Relaxed structures from a DFT study of NiCl2 adsorbed on Si-terminated NiSi2(111) precovered with 15.6 Si per nm²

They can include metastable forms and reference structures, such as a clean host or a free molecule. Learned potentials proposed many of the starting structures, and made any amorphous part.

A slab (Cl2Ni37Si90), relaxed in rev-vdW-DF2 with the first 54 atoms held:
129
Lattice="11.5344 0 0 -5.7672 9.9891 0 0 0 30" pbc="T T F"
Si 0 2.22 6
Si 3.845 2.22 6
Si 7.69 2.22 6
Si -1.922 5.55 6
Si 1.922 5.55 6
Si 5.767 5.55 6
Si -3.845 8.879 6
Si 0 8.879 6
Si 3.845 8.879 6
Ni 1.922 1.11 6.785
Ni 5.767 1.11 6.785
Ni 9.612 1.11 6.785
Ni 0 4.44 6.785
Ni 3.845 4.44 6.785
Ni 7.69 4.44 6.785
Ni -1.922 7.769 6.785
Ni 1.922 7.769 6.785
Ni 5.767 7.769 6.785
Si 0 0 7.57
Si 3.845 0 7.57
Si 7.69 0 7.57
Si -1.922 3.33 7.57
Si 1.922 3.33 7.57
Si 5.767 3.33 7.57
Si -3.845 6.659 7.57
Si 0 6.659 7.57
Si 3.845 6.659 7.57
Si 1.922 1.11 9.139
Si 5.767 1.11 9.139
Si 9.612 1.11 9.139
Si 0 4.44 9.139
Si 3.845 4.44 9.139
Si 7.69 4.44 9.139
Si -1.922 7.769 9.139
Si 1.922 7.769 9.139
Si 5.767 7.769 9.139
Ni 0 0 9.924
Ni 3.845 0 9.924
Ni 7.69 0 9.924
Ni -1.922 3.33 9.924
Ni 1.922 3.33 9.924
Ni 5.767 3.33 9.924
Ni -3.845 6.659 9.924
Ni 0 6.659 9.924
Ni 3.845 6.659 9.924
Si 0 2.22 10.709
Si 3.845 2.22 10.709
Si 7.69 2.22 10.709
Si -1.922 5.55 10.709
Si 1.922 5.55 10.709
Si 5.767 5.55 10.709
Si -3.845 8.879 10.709
Si 0 8.879 10.709
Si 3.845 8.879 10.709
Si -1.899 3.317 12.278
Si 1.946 3.316 12.276
Si 5.791 3.296 12.274
Si -3.821 6.64 12.277
Si 0.02 6.647 12.277
Si 3.86 6.638 12.273
Si -5.745 9.984 12.274
Si -1.888 9.983 12.277
Si 1.935 9.983 12.274
Ni 5.786 5.505 13.047
Ni 3.852 8.872 13.046
Ni 0.026 2.208 13.078
Ni 3.865 2.208 13.084
Ni 7.719 2.207 13.082
Ni -1.903 5.539 13.082
Ni 1.942 5.536 13.068
Ni -3.807 8.874 13.066
Ni 0.023 8.865 13.082
Si 5.782 7.744 13.726
Si 1.949 1.105 13.878
Si 5.793 1.097 13.883
Si 9.635 1.097 13.872
Si 0.025 4.429 13.875
Si 3.859 4.422 13.878
Si 7.714 4.418 13.871
Si -1.889 7.756 13.874
Si 1.941 7.752 13.874
Si 0.036 2.22 15.43
Si 3.88 2.199 15.447
Si 7.728 2.194 15.446
Si -1.881 5.529 15.432
Si 1.947 5.526 15.424
Si 5.795 5.48 15.381
Si -3.784 8.875 15.393
Si 0.038 8.857 15.444
Si 3.851 8.869 15.378
Ni 5.794 7.718 16.014
Ni 0.036 4.428 16.239
Ni 1.96 1.087 16.282
Ni 5.812 1.083 16.25
Ni 9.658 1.077 16.268
Ni 3.88 4.423 16.263
Ni 7.723 4.411 16.269
Ni 1.974 7.741 16.255
Ni -1.886 7.757 16.274
Si -3.821 6.643 16.822
Si -5.724 9.926 16.81
Si -1.874 3.312 17.008
Si 1.951 3.319 17.01
Si 5.795 3.301 16.996
Si 0.044 6.639 17.009
Si 3.893 6.64 16.951
Si -1.879 9.973 17.003
Si 1.96 9.959 16.997
Si 5.79 7.796 18.267
Si 1.921 1.143 18.708
Si 5.757 1.128 18.656
Si 9.56 1.13 18.679
Si -0.019 4.459 18.662
Si 3.836 4.48 18.687
Si 7.663 4.451 18.683
Si -1.922 7.782 18.707
Si 1.924 7.784 18.674
Si 7.648 6.687 19.49
Si 5.736 9.987 19.473
Si 3.854 0.023 19.619
Si 7.658 0.009 19.63
Si 5.747 3.334 19.623
Si 9.59 3.344 19.607
Si 1.916 3.369 19.633
Si 0.013 6.673 19.622
Si 3.893 6.721 19.617
Ni 5.76 7.819 20.401
Cl 7.407 6.636 21.712
Cl 5.592 9.848 21.695

A slab (Cl2Ni37Si90), relaxed in rev-vdW-DF2 with the first 54 atoms held:
129
Lattice="11.5344 0 0 -5.7672 9.9891 0 0 0 30" pbc="T T F"
Si 0 2.22 6
Si 3.845 2.22 6
Si 7.69 2.22 6
Si -1.922 5.55 6
Si 1.922 5.55 6
Si 5.767 5.55 6
Si -3.845 8.879 6
Si 0 8.879 6
Si 3.845 8.879 6
Ni 1.922 1.11 6.785
Ni 5.767 1.11 6.785
Ni 9.612 1.11 6.785
Ni 0 4.44 6.785
Ni 3.845 4.44 6.785
Ni 7.69 4.44 6.785
Ni -1.922 7.769 6.785
Ni 1.922 7.769 6.785
Ni 5.767 7.769 6.785
Si 0 0 7.57
Si 3.845 0 7.57
Si 7.69 0 7.57
Si -1.922 3.33 7.57
Si 1.922 3.33 7.57
Si 5.767 3.33 7.57
Si -3.845 6.659 7.57
Si 0 6.659 7.57
Si 3.845 6.659 7.57
Si 1.922 1.11 9.139
Si 5.767 1.11 9.139
Si 9.612 1.11 9.139
Si 0 4.44 9.139
Si 3.845 4.44 9.139
Si 7.69 4.44 9.139
Si -1.922 7.769 9.139
Si 1.922 7.769 9.139
Si 5.767 7.769 9.139
Ni 0 0 9.924
Ni 3.845 0 9.924
Ni 7.69 0 9.924
Ni -1.922 3.33 9.924
Ni 1.922 3.33 9.924
Ni 5.767 3.33 9.924
Ni -3.845 6.659 9.924
Ni 0 6.659 9.924
Ni 3.845 6.659 9.924
Si 0 2.22 10.709
Si 3.845 2.22 10.709
Si 7.69 2.22 10.709
Si -1.922 5.55 10.709
Si 1.922 5.55 10.709
Si 5.767 5.55 10.709
Si -3.845 8.879 10.709
Si 0 8.879 10.709
Si 3.845 8.879 10.709
Si -1.917 3.327 12.28
Si 1.958 3.315 12.286
Si 5.815 3.302 12.265
Si -3.802 6.628 12.271
Si 0.04 6.636 12.289
Si 3.875 6.636 12.286
Si -5.751 9.979 12.277
Si -1.874 9.968 12.271
Si 1.928 9.986 12.28
Ni -0.001 2.221 13.037
Ni -3.796 8.851 13.029
Ni 3.843 8.879 13.037
Ni 3.913 2.197 13.051
Ni 7.71 2.208 13.12
Ni -1.888 5.542 13.09
Ni 1.968 5.524 13.097
Ni 5.822 5.502 13.051
Ni 0.023 8.854 13.091
Si 1.953 1.105 13.698
Si 5.787 7.745 13.699
Si 5.811 1.069 13.927
Si 9.636 1.096 13.877
Si 0.031 4.427 13.881
Si 3.907 4.404 13.859
Si 7.747 4.422 13.927
Si 1.949 7.749 13.881
Si -1.889 7.75 13.887
Si 0.012 2.215 15.389
Si 3.93 2.157 15.413
Si 5.865 5.508 15.413
Si -3.807 8.857 15.376
Si 3.855 8.872 15.388
Si 7.732 2.196 15.491
Si -1.862 5.539 15.461
Si 2.03 5.488 15.469
Si 0.039 8.832 15.461
Ni 1.926 1.126 15.932
Ni 5.755 7.758 15.932
Ni 3.958 4.375 16.21
Ni 5.801 1.024 16.346
Ni 9.65 1.088 16.267
Ni 0.064 4.419 16.256
Ni 7.782 4.454 16.346
Ni 1.972 7.724 16.256
Ni -1.939 7.779 16.266
Si -5.66 9.927 16.767
Si 2.013 3.228 16.894
Si 3.979 6.632 16.895
Si 3.749 0.059 16.965
Si -1.811 3.281 17.032
Si 5.873 3.269 16.985
Si 0.064 6.622 16.986
Si 7.591 6.713 16.965
Si 2.02 9.917 17.032
Si -1.631 7.601 18.528
Si 4.214 4.228 18.641
Si 9.969 0.904 18.685
Si 0.321 4.192 18.672
Si 2.299 7.615 18.671
Si 6.176 0.864 18.751
Si 8.107 4.21 18.751
Si 2.624 0.74 19.033
Si 6.438 7.347 19.033
Si -5.272 9.703 19.107
Si 2.316 3.053 19.393
Si 4.281 6.457 19.398
Si 6.16 3.104 19.577
Si 0.451 6.4 19.561
Si -1.512 3.052 19.729
Si 2.369 9.773 19.729
Si -3.191 6.299 19.874
Si -1.283 9.604 19.874
Ni -1.21 7.363 20.667
Cl -2.725 6.025 21.995
Cl -0.817 9.336 21.998

A slab (Cl2Ni37Si90), relaxed in rev-vdW-DF2 with the first 54 atoms held:
129
Lattice="11.5344 0 0 -5.7672 9.9891 0 0 0 30" pbc="T T F"
Si 0 2.22 6
Si 3.845 2.22 6
Si 7.69 2.22 6
Si -1.922 5.55 6
Si 1.922 5.55 6
Si 5.767 5.55 6
Si -3.845 8.879 6
Si 0 8.879 6
Si 3.845 8.879 6
Ni 1.922 1.11 6.785
Ni 5.767 1.11 6.785
Ni 9.612 1.11 6.785
Ni 0 4.44 6.785
Ni 3.845 4.44 6.785
Ni 7.69 4.44 6.785
Ni -1.922 7.769 6.785
Ni 1.922 7.769 6.785
Ni 5.767 7.769 6.785
Si 0 0 7.57
Si 3.845 0 7.57
Si 7.69 0 7.57
Si -1.922 3.33 7.57
Si 1.922 3.33 7.57
Si 5.767 3.33 7.57
Si -3.845 6.659 7.57
Si 0 6.659 7.57
Si 3.845 6.659 7.57
Si 1.922 1.11 9.139
Si 5.767 1.11 9.139
Si 9.612 1.11 9.139
Si 0 4.44 9.139
Si 3.845 4.44 9.139
Si 7.69 4.44 9.139
Si -1.922 7.769 9.139
Si 1.922 7.769 9.139
Si 5.767 7.769 9.139
Ni 0 0 9.924
Ni 3.845 0 9.924
Ni 7.69 0 9.924
Ni -1.922 3.33 9.924
Ni 1.922 3.33 9.924
Ni 5.767 3.33 9.924
Ni -3.845 6.659 9.924
Ni 0 6.659 9.924
Ni 3.845 6.659 9.924
Si 0 2.22 10.709
Si 3.845 2.22 10.709
Si 7.69 2.22 10.709
Si -1.922 5.55 10.709
Si 1.922 5.55 10.709
Si 5.767 5.55 10.709
Si -3.845 8.879 10.709
Si 0 8.879 10.709
Si 3.845 8.879 10.709
Si -1.88 3.325 12.278
Si 1.936 3.319 12.276
Si 5.792 3.322 12.274
Si -3.823 6.642 12.28
Si 0.022 6.631 12.277
Si 3.865 6.641 12.282
Si -5.746 9.969 12.28
Si -1.91 9.968 12.276
Si 1.951 9.97 12.275
Ni 3.854 2.211 13.049
Ni 7.735 2.217 13.028
Ni 0.029 2.194 13.083
Ni -1.902 5.539 13.084
Ni 1.945 5.533 13.081
Ni 5.79 5.531 13.071
Ni 0.017 8.846 13.052
Ni -3.827 8.858 13.078
Ni 3.863 8.861 13.071
Si 5.8 1.1 13.724
Si 1.949 1.089 13.869
Si 9.637 1.091 13.853
Si 0.023 4.419 13.869
Si 3.868 4.424 13.867
Si 7.714 4.423 13.858
Si 1.944 7.749 13.864
Si 5.782 7.748 13.865
Si -1.903 7.752 13.871
Si 0.057 2.18 15.443
Si 3.881 2.192 15.383
Si 7.782 2.221 15.364
Si -1.877 5.529 15.445
Si 1.962 5.515 15.44
Si 5.808 5.52 15.429
Si -3.822 8.834 15.431
Si 0.037 8.837 15.387
Si 3.885 8.846 15.427
Ni 5.873 1.112 15.998
Ni 9.654 1.079 16.218
Ni 0.046 4.399 16.229
Ni 3.901 4.397 16.237
Ni 7.738 4.404 16.226
Ni 1.961 7.747 16.233
Ni 5.797 7.731 16.227
Ni 1.999 1.06 16.255
Ni -1.874 7.762 16.26
Si 5.819 3.272 16.935
Si -1.84 9.971 16.895
Si 1.948 9.972 16.929
Si -1.879 3.292 16.977
Si 1.97 3.288 16.975
Si -3.805 6.625 16.976
Si 0.041 6.623 16.975
Si 3.878 6.623 16.984
Si -5.727 9.957 16.973
Si 5.641 0.989 18.258
Si 9.53 1.047 18.65
Si -0.055 4.376 18.643
Si 1.965 1.006 18.692
Si 7.627 4.346 18.655
Si 3.822 4.382 18.666
Si 1.887 7.734 18.664
Si 5.725 7.711 18.655
Si -1.964 7.809 18.697
Si 5.71 3.158 19.544
Si 1.88 3.259 19.542
Si -0.049 6.602 19.54
Si 7.66 6.579 19.53
Si 5.72 9.949 19.514
Si 1.785 9.969 19.543
Si 9.559 3.256 19.599
Si 3.801 6.601 19.579
Si -2.058 9.881 20.002
Ni 5.685 1.025 20.407
Cl -3.126 9.273 21.729
Cl 5.81 1.021 22.536

A slab (Cl2Ni37Si90), relaxed in rev-vdW-DF2 with the first 54 atoms held:
129
Lattice="11.5344 0 0 -5.7672 9.9891 0 0 0 30" pbc="T T F"
Si 0 2.22 6
Si 3.845 2.22 6
Si 7.69 2.22 6
Si -1.922 5.55 6
Si 1.922 5.55 6
Si 5.767 5.55 6
Si -3.845 8.879 6
Si 0 8.879 6
Si 3.845 8.879 6
Ni 1.922 1.11 6.785
Ni 5.767 1.11 6.785
Ni 9.612 1.11 6.785
Ni 0 4.44 6.785
Ni 3.845 4.44 6.785
Ni 7.69 4.44 6.785
Ni -1.922 7.769 6.785
Ni 1.922 7.769 6.785
Ni 5.767 7.769 6.785
Si 0 0 7.57
Si 3.845 0 7.57
Si 7.69 0 7.57
Si -1.922 3.33 7.57
Si 1.922 3.33 7.57
Si 5.767 3.33 7.57
Si -3.845 6.659 7.57
Si 0 6.659 7.57
Si 3.845 6.659 7.57
Si 1.922 1.11 9.139
Si 5.767 1.11 9.139
Si 9.612 1.11 9.139
Si 0 4.44 9.139
Si 3.845 4.44 9.139
Si 7.69 4.44 9.139
Si -1.922 7.769 9.139
Si 1.922 7.769 9.139
Si 5.767 7.769 9.139
Ni 0 0 9.924
Ni 3.845 0 9.924
Ni 7.69 0 9.924
Ni -1.922 3.33 9.924
Ni 1.922 3.33 9.924
Ni 5.767 3.33 9.924
Ni -3.845 6.659 9.924
Ni 0 6.659 9.924
Ni 3.845 6.659 9.924
Si 0 2.22 10.709
Si 3.845 2.22 10.709
Si 7.69 2.22 10.709
Si -1.922 5.55 10.709
Si 1.922 5.55 10.709
Si 5.767 5.55 10.709
Si -3.845 8.879 10.709
Si 0 8.879 10.709
Si 3.845 8.879 10.709
Si -1.897 3.309 12.279
Si 1.976 3.334 12.278
Si 5.785 3.307 12.265
Si 0.027 6.648 12.282
Si 3.864 6.636 12.266
Si 7.697 6.632 12.282
Si -5.748 9.977 12.28
Si -1.899 9.976 12.28
Si 1.954 9.976 12.27
Ni 0.066 2.229 13.051
Ni 3.885 2.196 13.083
Ni 7.691 2.206 13.075
Ni -1.906 5.512 13.072
Ni 5.768 5.514 13.06
Ni 1.95 5.555 13.088
Ni 3.86 8.835 13.076
Ni -3.844 8.863 13.071
Ni 0.048 8.884 13.056
Si 9.65 1.1 13.7
Si -1.884 7.762 13.761
Si 1.967 1.096 13.876
Si 5.793 1.087 13.922
Si 0.041 4.438 13.879
Si 3.852 4.412 13.896
Si 7.686 4.419 13.858
Si 5.776 7.723 13.858
Si 1.939 7.758 13.923
Si 0.113 2.239 15.408
Si 3.911 2.179 15.449
Si 7.73 2.166 15.434
Si -1.907 5.476 15.408
Si 5.749 5.482 15.412
Si 3.862 8.849 15.439
Si -3.862 8.858 15.407
Si 0.062 8.868 15.413
Si 1.964 5.551 15.453
Ni 9.745 1.119 15.928
Ni -1.876 7.752 16.051
Ni 7.68 4.396 16.234
Ni 5.773 7.69 16.232
Ni 2.013 1.082 16.273
Ni 3.856 4.39 16.271
Ni 0.06 4.463 16.276
Ni 5.849 1.042 16.352
Ni 1.946 7.791 16.356
Si 9.656 3.251 16.841
Si -3.809 6.621 16.791
Si -5.759 9.973 16.852
Si 7.909 0.073 16.959
Si 1.933 3.288 17.041
Si 5.771 3.28 17.023
Si 3.847 6.605 17.024
Si -0.004 6.654 17.007
Si -1.886 9.918 17.003
Si -2.074 7.636 18.288
Si 5.543 0.942 18.749
Si 1.793 1.029 18.696
Si -0.1 4.311 18.706
Si 3.683 4.293 18.698
Si 7.481 4.303 18.683
Si 5.582 7.6 18.679
Si 1.698 7.581 18.754
Si 9.11 0.769 18.995
Si 9.428 3.095 19.253
Si 5.521 9.874 19.285
Si 7.54 6.532 19.481
Si 3.658 6.494 19.631
Si 1.781 3.199 19.716
Si 5.576 3.172 19.653
Si -0.266 6.493 19.694
Si -2.159 9.77 19.674
Si 1.477 9.679 19.873
Ni -2.16 7.587 20.402
Cl -3.8 6.644 21.753
Cl 1.054 9.438 21.905

A slab (Cl2Ni37Si90), relaxed in rev-vdW-DF2 with the first 54 atoms held:
129
Lattice="11.5344 0 0 -5.7672 9.9891 0 0 0 30" pbc="T T F"
Si 0 2.22 6
Si 3.845 2.22 6
Si 7.69 2.22 6
Si -1.922 5.55 6
Si 1.922 5.55 6
Si 5.767 5.55 6
Si -3.845 8.879 6
Si 0 8.879 6
Si 3.845 8.879 6
Ni 1.922 1.11 6.785
Ni 5.767 1.11 6.785
Ni 9.612 1.11 6.785
Ni 0 4.44 6.785
Ni 3.845 4.44 6.785
Ni 7.69 4.44 6.785
Ni -1.922 7.769 6.785
Ni 1.922 7.769 6.785
Ni 5.767 7.769 6.785
Si 0 0 7.57
Si 3.845 0 7.57
Si 7.69 0 7.57
Si -1.922 3.33 7.57
Si 1.922 3.33 7.57
Si 5.767 3.33 7.57
Si -3.845 6.659 7.57
Si 0 6.659 7.57
Si 3.845 6.659 7.57
Si 1.922 1.11 9.139
Si 5.767 1.11 9.139
Si 9.612 1.11 9.139
Si 0 4.44 9.139
Si 3.845 4.44 9.139
Si 7.69 4.44 9.139
Si -1.922 7.769 9.139
Si 1.922 7.769 9.139
Si 5.767 7.769 9.139
Ni 0 0 9.924
Ni 3.845 0 9.924
Ni 7.69 0 9.924
Ni -1.922 3.33 9.924
Ni 1.922 3.33 9.924
Ni 5.767 3.33 9.924
Ni -3.845 6.659 9.924
Ni 0 6.659 9.924
Ni 3.845 6.659 9.924
Si 0 2.22 10.709
Si 3.845 2.22 10.709
Si 7.69 2.22 10.709
Si -1.922 5.55 10.709
Si 1.922 5.55 10.709
Si 5.767 5.55 10.709
Si -3.845 8.879 10.709
Si 0 8.879 10.709
Si 3.845 8.879 10.709
Si -1.899 3.317 12.276
Si 1.946 3.296 12.274
Si 5.79 3.317 12.278
Si -3.826 6.648 12.277
Si 0.014 6.638 12.273
Si 3.868 6.64 12.277
Si -5.733 9.984 12.278
Si -1.91 9.983 12.274
Si 1.944 9.984 12.274
Ni 1.941 5.505 13.047
Ni 0.007 8.873 13.046
Ni 0.02 2.208 13.085
Ni 3.873 2.207 13.082
Ni 7.714 2.209 13.078
Ni -1.903 5.537 13.068
Ni 5.785 5.54 13.082
Ni -3.822 8.864 13.083
Ni 3.882 8.875 13.066
Si 1.936 7.745 13.726
Si 1.947 1.097 13.884
Si 5.79 1.097 13.872
Si 9.637 1.106 13.876
Si 0.013 4.423 13.88
Si 3.869 4.418 13.871
Si 7.714 4.43 13.875
Si -1.904 7.753 13.875
Si 5.8 7.757 13.874
Si 0.035 2.2 15.447
Si 3.883 2.194 15.446
Si 7.724 2.221 15.429
Si -1.898 5.526 15.424
Si 1.95 5.48 15.381
Si 5.808 5.529 15.432
Si -3.807 8.857 15.445
Si 0.006 8.87 15.378
Si 3.905 8.875 15.393
Ni 1.949 7.718 16.014
Ni 1.967 1.082 16.25
Ni 7.725 4.429 16.24
Ni 5.813 1.078 16.268
Ni 9.649 1.088 16.278
Ni 0.035 4.423 16.265
Ni 3.877 4.41 16.269
Ni -1.87 7.74 16.257
Ni 5.803 7.757 16.274
Si 3.868 6.642 16.822
Si 1.966 9.927 16.81
Si -1.895 3.319 17.01
Si 1.95 3.301 16.997
Si 5.815 3.313 17.008
Si -3.802 6.641 17.009
Si 0.05 6.64 16.952
Si -5.726 9.975 17.002
Si -1.885 9.96 16.997
Si 1.945 7.802 18.267
Si 1.914 1.136 18.656
Si 5.714 1.138 18.679
Si 9.61 1.15 18.706
Si -0.007 4.488 18.688
Si 3.819 4.459 18.683
Si 7.67 4.467 18.662
Si -1.921 7.793 18.675
Si 5.768 7.789 18.706
Si 7.658 0.007 19.473
Si 3.804 6.694 19.489
Si 0.011 0.032 19.616
Si 3.813 0.018 19.632
Si 1.904 3.342 19.624
Si -1.928 3.377 19.631
Si 5.746 3.352 19.607
Si -3.831 6.681 19.622
Si 0.049 6.731 19.619
Ni 1.916 7.834 20.401
Cl 3.559 6.641 21.712
Cl 1.748 9.857 21.698
